Simulation summary

Formula, Space group, Functional, Minimum W–O interatomic distance [angstrom], Minimum Nd–O interatomic distance [angstrom], Minimum Rb–O interatomic distance [angstrom]
W2NdRbO8, C2/c, r²SCAN, 1.77, 2.38, 2.92